Computed values

When the gas-phase ion-pair dissociation e⁻ + HfHCl2 → HfCl2⁺ + H⁻ + e⁻ is calculated with B2GP-PLYP-D3(BJ)//ωB97X-D3(BJ) (remark: not checked against measurements), the thermochemical threshold energy at 0 K is 9.93 eV.
We ran CCSD(T)//ωB97X-D3(BJ) on the gas-phase electron-impact dissociative ionization e + GeH(GeH3) → GeH⁺ + GeH3 + 2e (remark: not checked against measurements) and found that its thermochemical threshold energy at 0 K is 10.10 eV.
We ran r2SCAN-D4//ωB97X-D3(BJ) on the gas-phase ion-pair formation e⁻ + AlMe(nBu) → AlMe⁺ + nBu⁻ + e⁻ (remark: not checked against measurements) and found that its thermochemical threshold energy at 0 K is 9.53 eV.
When the TiCl3 + rearranged SiH3O⁺ + 2e⁻ channel in the electron ionization of gas-phase TiCl3(OSiH3) is calculated with r2SCAN-D4//ωB97X-D3(BJ) (remark: not checked against measurements), the thermochemical threshold energy at 0 K is 11.22 eV.
When the gas-phase dissociative electron attachment e⁻ + InCl(OEt) → In(OEt) + Cl⁻ is calculated with r2SCAN-D4//ωB97X-D3(BJ) (remark: not checked against measurements), the thermochemical threshold energy at 0 K is -1.31 eV.
We ran r2SCAN-D4//ωB97X-D3(BJ) on the gas-phase dissociative ionization e⁻ + W(CO)3(NH3) → W(CO)2(NH3) + CO⁺ + 2 e⁻ (remark: not checked against measurements) and found that its thermochemical threshold energy at 0 K is 17.05 eV.
When the gas-phase DEA reaction SnF2(OH) + e⁻ → SnF(OH) + F⁻ is calculated with r2SCAN-D4//ωB97X-D3(BJ) (remark: not checked against measurements), the thermochemical threshold energy at 0 K is -0.39 eV.
We ran ωB97M-V//ωB97X-D3(BJ) on the gas-phase dissociative electron attachment e⁻ + IrCl3(NH2) → IrCl3 + NH2⁻ (remark: not checked against measurements) and found that its thermochemical threshold energy at 0 K is 1.86 eV.
When the gas-phase electron-impact dissociative ionization e + C2F4 → C2F3⁺ + F + 2e (parent molecule: tetrafluoroethylene) is calculated with ωB97M-V//ωB97X-D3(BJ) (remark: a ground state's spin is unsure), the thermochemical threshold energy at 0 K is 15.37 eV.
When the gas-phase ion-pair dissociation e⁻ + TaOF2 → TaF2⁺ + O⁻ + e⁻ is calculated with ωB97M-V//ωB97X-D3(BJ) (remark: not checked against measurements), the thermochemical threshold energy at 0 K is 14.46 eV.
We ran ωB97M-V//ωB97X-D3(BJ) on I atom elimination from MoOClI upon gas-phase electron capture to leave the MoOCl⁻ anion (remark: not checked against measurements; a ground state's spin is unsure) and found that its thermochemical threshold energy at 0 K is 1.46 eV.
When the gas-phase dissociative electron attachment e⁻ + Si(nPr)(OMe) → Si(nPr) + OCH3⁻ is calculated with B2GP-PLYP-D3(BJ)//ωB97X-D3(BJ) (remark: not checked against measurements), the thermochemical threshold energy at 0 K is 3.17 eV.
We ran CCSD(T)//ωB97X-D3(BJ) on the gas-phase electron-impact dissociative ionization e + AlH2(SH) → AlH(SH)⁺ + H + 2e (remark: not checked against measurements) and found that its thermochemical threshold energy at 0 K is 10.70 eV.
When the gas-phase electron-impact dissociative ionization PdCl2 + e⁻ → Cl⁺ + PdCl + 2e⁻ is calculated with CCSD(T)//ωB97X-D3(BJ) (remark: not checked against measurements), the thermochemical threshold energy at 0 K is 15.09 eV.
When the gas-phase ion-pair formation e⁻ + Ga(acac)2 → Ga(acac)⁺ + acac⁻ + e⁻ (acac: acetylacetonato) is calculated with ωB97M-V//ωB97X-D3(BJ) (remark: not checked against measurements), the thermochemical threshold energy at 0 K is 7.07 eV.
We ran ωB97M-V//ωB97X-D3(BJ) on the gas-phase dissociative ionization e⁻ + HfF2(NH3) → HfF(NH3)⁺ + F + 2 e⁻ (remark: not checked against measurements; the spin-orbit correction may lower a closed shell slightly too much; spin-contaminated) and found that its thermochemical threshold energy at 0 K is 12.58 eV.
We ran CCSD(T)//ωB97X-D3(BJ) on F atom elimination from C2F5I upon gas-phase electron capture to leave the CF3CFI⁻ anion (parent molecule: pentafluoroiodoethane) (remark: not checked against measurements) and found that its thermochemical threshold energy at 0 K is 2.58 eV.
We ran PBE0-D3(BJ)//ωB97X-D3(BJ) on Cl atom elimination from CClBrI2 upon gas-phase electron capture to leave the CBrI2⁻ anion (remark: not checked against measurements) and found that its thermochemical threshold energy at 0 K is 0.47 eV.
We ran ωB97M-V//ωB97X-D3(BJ) on the gas-phase dissociative ionization e⁻ + Mo(iPr)F5 → MoF5 + iPr⁺ + 2 e⁻ (remark: not checked against measurements) and found that its thermochemical threshold energy at 0 K is 8.22 eV.
When the gas-phase DEA reaction BF2(NH3) + e⁻ → BF(NH3) + F⁻ is calculated with CCSD(T)//ωB97X-D3(BJ) (remark: not checked against measurements; a ligand is only loosely held, with no true bond), the thermochemical threshold energy at 0 K is 2.09 eV.
We ran PBE0-D3(BJ)//ωB97X-D3(BJ) on the gas-phase dissociative ionization e⁻ + MgH(NMe2) → MgH + NMe2⁺ + 2 e⁻ (remark: not checked against measurements; a ground state's spin is unsure; the ion is taken intact, though it has a lower isomer) and found that its thermochemical threshold energy at 0 K is 11.38 eV.
When F atom elimination from CHF2CF2 upon gas-phase electron capture to leave the CHF2CF⁻ anion (parent molecule: 1,1,2,2-tetrafluoroethyl radical) is calculated with PBE0-D3(BJ)//ωB97X-D3(BJ) (remark: not checked against measurements), the thermochemical threshold energy at 0 K is 3.40 eV.
When the gas-phase electron-impact dissociative ionization e + Mo(CO)4(PF3) → Mo(CO)3(PF3)⁺ + CO + 2e is calculated with B2GP-PLYP-D3(BJ)//ωB97X-D3(BJ) (remark: not checked against measurements), the thermochemical threshold energy at 0 K is 10.03 eV.
When the gas-phase dissociative ionization e⁻ + 1-C4F8 → CF2CFCF2CF2 + F⁺ + 2 e⁻ (parent molecule: octafluoro-1-butene) is calculated with r2SCAN-D4//ωB97X-D3(BJ), the thermochemical threshold energy at 0 K is 22.72 eV.